Simulation summary

the reaction CH3CH2I* → CH2CH2I* + H* on Mo(110) precovered with 10.7 O per nm², 1.12 nm² cell
functional: harmonic transition-state theory on r2SCAN+rVV10//rev-vdW-DF2
remark: the same calculation in rev-vdW-DF2 missed its lab check on clean surfaces' barriers; the layer has a lower arrangement that the search missed; the barrier may be too high, as the path starts above the reactants' lowest state; the layer rearranges into a higher form than its reference, and a lower one may exist; further bonds break past the saddle
log10(k$_f$/s⁻¹) at 200 °C: 0.6
log10(k$_f$/s⁻¹) at 300 °C: 2.5
log10(k$_f$/s⁻¹) at 400 °C: 3.9

decomposition of the IrF adsorbate to Ir and F adatoms on iridium (100)
functional: harmonic transition-state theory on optB88-vdW//rev-vdW-DF2
remark: the same calculation in rev-vdW-DF2 missed its lab check on barriers
log10(k$_f$/s⁻¹) at 200 °C: -1.8
log10(k$_f$/s⁻¹) at 300 °C: 0.7
log10(k$_f$/s⁻¹) at 400 °C: 2.5
300 °C reverse rate constant per site at unit coverages, log10(k/s⁻¹): 9.5

CHCHCCHCHC* dissociation into CHCHCCHCH* and C* on Rh(100)
functional: harmonic transition-state theory on RPBE//rev-vdW-DF2
log10(k$_f$/s⁻¹) at 200 °C: 4.4
log10(k$_f$/s⁻¹) at 300 °C: 5.9
log10(k$_f$/s⁻¹) at 400 °C: 7.0
300 °C reverse rate constant per site at unit coverages, log10(k/s⁻¹): 0.6

AlH(CH$_3$)$_2$* → AlH(CH$_3$)* + CH$_3$* step on a mixed Al/Ni-terminated NiAl(110) slab carrying 2.4 co-adsorbed acac per nm², 1.64 nm² cell, acac: acetylacetonate
functional: harmonic transition-state theory on rev-vdW-DF2
remark: this method missed its lab check on clean surfaces' barriers; an adsorbed state may be short-lived
log10(k$_f$/s⁻¹) at 200 °C: 8.2
log10(k$_f$/s⁻¹) at 300 °C: 8.9
log10(k$_f$/s⁻¹) at 400 °C: 9.4

the reaction CH2OH* → HCHO* + H* on Al/Ru-terminated RuAl(110)
functional: harmonic transition-state theory on optB88-vdW//rev-vdW-DF2
remark: the same calculation in rev-vdW-DF2 missed its lab check on barriers
log10(k$_f$/s⁻¹) at 200 °C: 7.5
log10(k$_f$/s⁻¹) at 300 °C: 8.6
log10(k$_f$/s⁻¹) at 400 °C: 9.4
300 °C reverse rate constant per site at unit coverages, log10(k/s⁻¹): -0.2

reaction Ru(CH2CHCHCH2)(PhEt)* → Ru(PhEt)* + CH2CHCHCH2* on Ru(0001) precovered with 3.8 NH per nm², 1.59 nm² cell, PhEt: ethylbenzene
functional: harmonic transition-state theory on optB88-vdW//rev-vdW-DF2
remark: the same calculation in rev-vdW-DF2 missed its lab check on clean surfaces' barriers; a bond is so stretched that an adsorbate may be little more than its pieces; the barrier may be far too high, as the path may not begin at the reactant's lowest pose; DFT didn't follow the whole path; may be too fast, as any rise to the separated fragments isn't counted
log10(k$_f$/s⁻¹) at 200 °C: 4.5
log10(k$_f$/s⁻¹) at 300 °C: 5.9
log10(k$_f$/s⁻¹) at 400 °C: 6.9